Q: What does HSE06 hybrid DFT give for O on As's site with added H near the interface of Al2O3 on As-terminated In0.5Ga0.5As(001) (4.4 Å into the In0.5Ga0.5As from its upper (001) interface with Al2O3, arsenic-terminated (interface 1)) (remark: one site in one model; its depth differs with its charge; not checked against measurements)?
A: The hydrogen binding energy referenced to the free atom (Fermi energy at the In0.5Ga0.5As valence-band maximum, positive if favourable) is 2.74 eV and the energy cost of removing the bound H as a free atom with EF at mid-gap of In0.5Ga0.5As is 2.48 eV.

Task: estimate the PBEsol on HSE06 geometries result for interstitial Os in diamond cubic Si (Fd-3m) (charge 0, spin 1, about Td symmetry, nucleus: Si with 4 Si at 2.32 to 2.39 Å and 1 Os at 2.45 Å, 2.45 Å from the atom with the most spin, mean of 4 alike) (remark: the isotropic part lacks core polarization).
Answer: ²⁹Si isotropic hf coupling (Axx + Ayy + Azz)/3 -8.02 MHz and anisotropic ²⁹Si hyperfine constant b (A∥ = a + 2b) 4.41 MHz

Task: estimate the PBEsol ΔSCF on r2SCAN+rVV10 geometries result for a Br atom (bonded to 2 Zn of the surface) of reacted HBr (split into Br (on Zn) and H (on O)) on clean a-InGaZnO4 slab (adsorbed at an areal density of 0.86/nm²) (remark: not checked against measurements; one small patch, and a learned potential made the glass; other products may be lower).
Answer: chemical shift ΔEb of the bromine 3d5/2 binding energy relative to bromine bonded to hydrogen in HBr vapour -2.44 eV

Task: estimate the PBE0-D3(BJ)//ωB97X-D3(BJ) result for the gas-phase dissociation Ir(cod) → Ir + cod (cod: 1,5-cyclooctadiene) (remark: not checked against measurements; includes a large, rough spin-orbit shift).
Answer: dissociation energy at 0 K 3.30 eV

Task: estimate the ωB97M-V/SMD//B3LYP-D4 with 12 explicit outer waters and a learned potential's vibrations result for the aqueous conversion of [Cd(NH2OH)(H2O)5]²⁺ (octahedral, singlet, ligand bound by 1 amine N, protonated at O on N) to [Cd(NH2OH)(H2O)6]²⁺ (capped trigonal prismatic, singlet, ligand bound by 1 amine N, protonated at O on N) (balanced by liquid water; ligand, in any protonation state: hydroxylamine) (remark: not checked against measurements; unsure by about 10 kJ/mol).
Answer: standard free energy change ΔG° at 25 °C 17.0 kJ/mol

Task: estimate the RPBE//rev-vdW-DF2 result for Al–N(CH3)2 bond scission in Al(N(CH3)2)2F* yielding Al(N(CH3)2)F* and N(CH3)2* on the Al/Ir-terminated IrAl(110) slab.
Answer: forward activation barrier from the adsorbed reactant 0.83 eV and ETS − E(gas-phase reactant) -0.59 eV

Q: What does r2SCAN meta-GGA give for w-AlN ((0001) epitaxial film, biaxial strain of +2%, spatially uniform P reversal passing through hexagonal BN-like layers)?
A: The ferroelectric polarization Ps along c, half of the total reversal 2P_s is 125.4 μC cm⁻².

Q: What does LAK on r2SCAN geometries give for an O atom (bonded to 3 In; 3.89 Å from the defect) at interstitial H (charge -1; as a hydroxyl; nearest metals In at 2.6 Å, In at 2.7 Å, In at 2.7 Å, In at 2.8 Å and In at 2.9 Å) in glassy In2O3 (remark: such values missed their lab check; a learned potential made the glass; it may ionize in a larger cell; metals trap two of the electrons, and in HSE06 such forms are almost never as stable as charge +1)?
A: The ¹⁷O quadrupole coupling constant (C_Q) is 5.14 MHz.

Q: What does RPBE-D3//r2SCAN+rVV10 give for MoOCl4 on hydroxylated anatase TiO2(001) with 4.7 terminal OH per nm² (adsorbed as the whole molecule, 0.78 per square nanometre) (remark: not checked against measurements; the real surface's reconstruction is left out)?
A: The adsorption energy (negative if bound) is -1.03 eV.

Q: What does r2SCAN on HSE06 geometries give for V_O in zirconium silicate (I4_1/amd, tetragonal) (charge -1, spin 1/2, about Cs symmetry, nucleus: O with 1 Si at 1.68 Å and 2 Zr at 2.16 to 2.21 Å, 4.36 Å from the atom with the most spin) (remark: in a test radical the isotropic part was over 25% off the all-electron value)?
A: The a_iso(¹⁷O) is 2.68 MHz and the uniaxial hyperfine constant b of the oxygen-17 nucleus (A∥ = a + 2b) is 0.23 MHz.

Task: estimate the r2SCAN meta-GGA result for iridium (Fm-3m, cubic) (under negative hydrostatic pressure) (remark: past the first instability in r2SCAN).
Answer: minimum phonon frequency over q-points commensurate with a small supercell at an average linear strain of 8% (excluding acoustic modes at Γ, imaginary given as negative) -1.10 THz and minimum phonon frequency over q-points commensurate with a small supercell at an average linear strain of 10% (excluding acoustic modes at Γ, imaginary given as negative) -2.01 THz

Q: What does r2SCAN meta-GGA give for a free-standing (0001) nanofilm (thickness 0.99 nm) of tungsten carbide (P-6m2, hexagonal) (7 atomic planes, both outermost planes W, [11-20] transport at 300 K) (remark: not checked against measurements)?
A: The width-normalised Sharvin conductance GSh/W is 6.01 G₀/nm, the ballistic conductance normalised to cross-sectional area is 0.469 ×10¹⁵ S/m², the ballistic G/A as a fraction of the bulk value is 1.77 and the ratio of electrical conductivity to that of the bulk for a common constant relaxation time is 1.71.

Task: estimate the r2SCAN meta-GGA result for the C_Si–N_O center in alpha-quartz silica (P3_221, trigonal) (charge -1, C1 symmetry, local vibrational mode: the 2nd highest of 4, in a phonon gap) (remark: its lab check passed, but had no case like this; the structure may be metastable in r2SCAN).
Answer: ν_harm(¹⁵N) − ν_harm(¹⁴N) for isotopic substitution of the defect N -5.4 1/cm, ¹²C→¹³C isotope shift of the harmonic frequency for the defect's C atom -13.8 1/cm and harmonic frequency shift on substituting ³⁰Si for ²⁸Si at a neighboring site 1.63 Å from the defect N atom -5.9 1/cm

Task: estimate the RPBE//rev-vdW-DF2 result for MoBr3/MoSi2(110) (tetragonal phase, Mo/Si-terminated) (remark: the same calculation in rev-vdW-DF2 missed its lab check).
Answer: adsorption energy E_ads (negative = bound) -3.36 eV and formation energy (reference species: Mo(s), HBr(g), H2(g)) -3.01 eV

Task: estimate the ωB97M-V//ωB97X-D3(BJ) result for gaseous Ru(PhEt)(chd) (name: (1,3-cyclohexadiene)(ethylbenzene)ruthenium) (remark: the ion is at best metastable).
Answer: C 2p character of the excess-electron orbital in the relaxed anion 73 %, Ru 4d character of the excess-electron orbital in the relaxed anion 13 %, fraction of the relaxed anion's excess-electron orbital outside the occupied free-atom shells 7 % and root-mean-square (RMS) radius of the orbital occupied by the extra electron in the geometry-optimized anion 2.4 Å

Q: What does rev-vdW-DF2 give for adsorbed Cl2 on bare Rh(111) (coverage 1.01 per nm², reacted: split into 2 × Cl (on Rh), 1 Cl-Cl bond opened) (remark: the same calculation in r2SCAN+rVV10 missed its lab check)?
A: The reactive adsorption energy relative to the gas-phase molecule (negative = exothermic) is -4.32 eV.

Q: What does r2SCAN meta-GGA give for the Ru-F pair (Ru on Al's site and F off-centre on a vacant Al site) in Al (Fm-3m) (108-site supercell, 3.37 Å apart, on lattice sites 3.99 Å apart, sharing 2 host neighbours, F beside 3 Al) (remark: this method missed its lab check on indium's pairs in Cu and Ag; may include binding to the vacancy beside F; may not be converged with the k-mesh)?
A: The Eb (positive if bound) is 0.138 eV.

Q: What does LDA on r2SCAN+rVV10 geometries give for a free-standing (110) film of 6 cation layers cut from tetragonal (P42/nmc) ZrO2 (indexed on a 3.6 × 3.6 × 5.2 Å cell, with 1 H2O taken up on each face per 26 Å² cell) (remark: not checked against measurements)?
A: The parent-crystal ΔE vs. bulk monoclinic (P21/c) is 54.7 meV per cation.

Task: estimate the HSE06 hybrid DFT result for normal O site near the interface of an amorphous Al2O3 film on amorphous InGa3Zn2O8 (3.9 Å into the amorphous InGa3Zn2O8 from interface 2, total charge +1, reaction: O-H → H on another O, sought towards the channel's middle) (remark: one path at one site in one model; not checked against measurements).
Answer: activation energy of the forward reaction 0.18 eV, activation energy for the reverse reaction, Ea,r 0.92 eV and total-energy change from initial to final state -0.73 eV

Q: What does r2SCAN-D4//ωB97X-D3(BJ) give for the gas-phase dissociative ionization e⁻ + SnEt3Cl → SnEt3 + Cl⁺ + 2 e⁻ (remark: not checked against measurements)?
A: The thermodynamic threshold (T = 0 K) is 17.25 eV.

Q: What does RPBE ΔSCF on r2SCAN+rVV10 geometries give for a Cl atom (bonded to Al, and to 2 Mo of the surface) of intact adsorbed AlMe2Cl on Mo(110), with half a layer of O in threefold hollows (2×1) (coverage 0.89 per nm²) (remark: not checked against measurements; at best metastable, as a reacted form is lower)?
A: The core-level Cl 2p3/2 binding-energy shift (relative to Cl bonded to Al in gaseous AlMe2Cl, after adding the adsorbate-free surface's work function) is -1.20 eV.

Task: estimate the r2SCAN+rVV10 result for atomic H adsorbed on fluorinated α-Al2O3(0001), with 5.1 terminal F and 5.1 bridging F per nm² (coverage 0.73 per nm²).
Answer: substrate deformation energy E_def,sub 0.05 eV, interaction term of the adsorption energy, with adsorbate and surface in their deformed geometries -0.19 eV, nonlocal vdW term of the adsorption energy -0.05 eV, ΔZPVE upon adsorption 0.06 eV and top harmonic vibrational wavenumber of the adsorbate 420 1/cm

Q: What does B2GP-PLYP-D3(BJ)//ωB97X-D3(BJ) give for the gas-phase dissociative electron attachment e⁻ + Al(NMe2) → Al⁻ + NMe2 (remark: not checked against measurements)?
A: The thermodynamic threshold (T = 0 K) is 3.47 eV.

Q: What does LAK on r2SCAN geometries give for a Ga atom (neighbours O at 1.85, 1.86, 1.91 and 1.94 Å; H at 1.95 Å; nearest metal In at 2.99 Å; 1.92 Å from the defect) at an O vacancy holding one H (charge 0; as H on metal; the missing O was bonded to 2 Ga and 1 Zn; nearest metals Ga at 1.9 Å, Zn at 1.9 Å, Ga at 2.5 Å, Ga at 3.2 Å and In at 3.4 Å) in amorphous In-Ga-Zn oxide (In:Ga:Zn = 1:3:2) (remark: not checked against measurements; a learned potential made the glass; the isotropic part lacks core polarization; this form is never the stable one in HSE06)?
A: The isotropic average Tr(A)/3 of the ⁶⁹Ga hyperfine tensor is 77.2 MHz, the principal ⁶⁹Ga hyperfine coupling constant of smallest magnitude is 73.0 MHz, the principal ⁶⁹Ga HFCC (middle in magnitude) is 73.0 MHz and the gallium-69 principal hyperfine parameter A of largest magnitude is 85.8 MHz.